DFT results

## PdV4 in Fmmm, No. 69
PBEsol results
bulk modulus B: 205 GPa

## BaGa2Te4 in P4/nbm
PBEsol results
bulk modulus B: 24 GPa

## BiGeV in I4mm, No. 107
PET-OMAD-S (machine-learned potential) results
bulk modulus B: 89 GPa

## Ir7Rh in Fm-3m, No. 225
PET-OMat-S (machine-learned potential) results
bulk modulus B: 323 GPa

## Co6MnSi4V in C2/m, No. 12
SevenNet-0 (machine-learned potential) results
remark: doubtful: it relaxed to a cell whose proportions differ from the given one's by over 8%
bulk modulus B: 248 GPa

## La3LuS3Se3Y2 in Cm, No. 8
PET-MAD-S 1.6 (machine-learned potential) results
bulk modulus B: 81 GPa

## BiI2PTe2 in Pm, No. 6
rVV10 results
bulk modulus B: 23 GPa

## CuNb11 in Immm, No. 71
PBEsol results
bulk modulus B: 179 GPa

## Al6As5GaSb2 in R3m, No. 160
PET-MAD-S 1.6 (machine-learned potential) results
bulk modulus B: 62 GPa

## CaO4Rb2Th in P2/m, No. 10
MACE-MPA-0 (machine-learned potential) results
bulk modulus B: 66 GPa

## MgPb2SSe2 in Cmc21, No. 36
PET-MAD-S 1.6 (machine-learned potential) results
bulk modulus B: 28 GPa

## Au2Cs3P2Rb in Pm, No. 6
PET-MAD-S 1.6 (machine-learned potential) results
bulk modulus B: 19 GPa

## Bi4S3SeTe2 in R3m, No. 160
PET-MAD-S 1.6+D3(BJ) (machine-learned potential) results
bulk modulus B: 35 GPa

## Li2NbO6Ta in R3, No. 146
PBEsol results
bulk modulus B: 124 GPa

## GeHfO4 in Cmmm, No. 65
SevenNet-0 (machine-learned potential) results
bulk modulus B: 206 GPa
expt.: GeHfO4 (I41/a): bulk modulus 242 GPa

## Al3Ga3InP7 in R3m, No. 160
PBEsol results
bulk modulus B: 82 GPa

## B2GaNSb2 in P3m1, No. 156
PBEsol results
bulk modulus B: 104 GPa

## AuCl7PbSn in P1, No. 1
PET-MAD-S 1.6 (machine-learned potential) results
bulk modulus B: 13 GPa

## VMo4 in R-3m
PET-OMat-S (machine-learned potential) results
bulk modulus B: 239 GPa

## CaSnSr in F-43m, No. 216
PBEsol0 results
bulk modulus B: 32 GPa

## Y3ZrCo6Al2 in R3m
PBEsol results
bulk modulus B: 128 GPa

## YZrCu2In2 in P-6m2
PET-MAD-S 1.6 (machine-learned potential) results
bulk modulus B: 87 GPa

## Ag2AsCuSe4 in I-4, No. 82
PBEsol results
bulk modulus B: 62 GPa

## CuGa2LiS3Se in Cm, No. 8
PBEsol results
bulk modulus B: 64 GPa

## K2PbSe2 in P-3m1, No. 164
PET-OMAD-S (machine-learned potential) results
bulk modulus B: 25 GPa

## Cu3Ga3S3SeTe2 in P31m, No. 157
rVV10 results
bulk modulus B: 31 GPa

## K2O6RuZr in Amm2, No. 38
MACE-MPA-0 (machine-learned potential) results
bulk modulus B: 50 GPa

## CaSeSrTe in R3m, No. 160
PET-MAD-S 1.6 (machine-learned potential) results
bulk modulus B: 42 GPa

## Li2Na2S3SeZn2 in Cm, No. 8
HSE06 results
bulk modulus B: 40 GPa

## CoIrNiTa in I-4m2, No. 119
PBEsol results
bulk modulus B: 275 GPa

## Co2V3Zr in Fmm2, No. 42
MACE-MPA-0 (machine-learned potential) results
bulk modulus B: 137 GPa

## PdCuSb2 in P-3m1
PBEsol results
bulk modulus B: 105 GPa